With r²SCAN, we obtain for the γ-Na2MoO4 (111) surface a surface energy per unit area of 0.25 J/m².
With r²SCAN, we obtain for the (11-1) surface of BaCa3Pb2O8 [Pm] a surface energy per unit area of 0.85 J/m².
Calculations on the Fe4Co (100) surface [I4/mmm, #139] with r²SCAN yield a surface energy per unit area of 2.70 J/m².
With r²SCAN, we obtain for the Mg2Rh3Ga (100) surface [Cmmm, #65] a surface energy per unit area of 1.78 J/m².
With r2SCAN+rVV10, we obtain for the Cu2GaTe3 (100) surface [Imm2, #44] a surface energy per unit area of 0.56 J/m².
Calculations on the Sr3IrO6 (11-1) surface [P21/c, #14] with r2SCAN+rVV10 yield a surface energy per unit area of 1.26 J/m².
Calculations on the ScPdPt6 (001) surface [P4/mmm, #123] with r²SCAN yield a surface energy per unit area of 1.83 J/m².
With r2SCAN+rVV10, we obtain for the (102) surface of CaCuO2 [P4/mmm] a surface energy per unit area of 1.36 J/m².
With r2SCAN+rVV10, we obtain for the Sr2CuN2 (211) surface [I4/mmm, #139] a surface energy per unit area of 0.98 J/m².
Calculations on the Hf6NiSb2 (21-30) surface [P-62m, #189] (NM calculation) with GGA-PBEsol yield a surface energy per unit area of 1.89 J/m².
With r²SCAN, we obtain for the SrPtIn4 (021) surface [Cmcm, #63] a surface energy per unit area of 0.82 J/m².
Calculations on the Zn3BeSe4 (110) surface [P-43m, #215] with r2SCAN+rVV10 yield a surface energy per unit area of 0.58 J/m².
Calculations on the K4BeAs2 (10-17) surface [R-3m, #166] with r2SCAN+rVV10 yield a surface energy per unit area of 0.35 J/m².
Calculations on the NaY18Cu5Si6S42 (01-12) surface [R3, #146] with r²SCAN (remark: perhaps lowered by a distortion) yield a surface energy per unit area of 0.77 J/m².
Calculations on the Be8Sn8BiAs12P3 (001) surface [C2, #5] with r²SCAN yield a surface energy per unit area of 0.89 J/m².
With GGA-PBEsol, we obtain for the C49 ZrSi2 (131) surface a surface energy per unit area of 1.77 J/m².
Calculations on the Ta2ZnGa2Al3 (111) surface [P-4m2, #115] with r²SCAN yield a surface energy per unit area of 1.93 J/m².
With r²SCAN, we obtain for the Sc6Pt5Ag (001) surface [Immm, #71] a surface energy per unit area of 1.28 J/m².
Calculations on the NaTl3Se4 (111) surface [P2/c, #13] with r2SCAN+rVV10 yield a surface energy per unit area of 0.39 J/m².
Calculations on the (21-31) surface of SnGe3Te4 [R3m] with r2SCAN+rVV10 yield a surface energy per unit area of 0.42 J/m².
Calculations on the Zr5NiSn3 (0001) surface [P63/mcm, #193] (NM calculation) with GGA-PBEsol yield a surface energy per unit area of 1.67 J/m².
Calculations on the MnPd5 (11-20) surface [P-62m, #189] with r²SCAN yield a surface energy per unit area of 1.57 J/m².
Calculations on the VNi2Ir (111) surface [P4/mmm, #123] (NM calculation) with GGA-PBEsol yield a surface energy per unit area of 2.49 J/m².
Calculations on the Cu3BS4 (102) surface [I-42m, #121] with r²SCAN yield a surface energy per unit area of 0.53 J/m².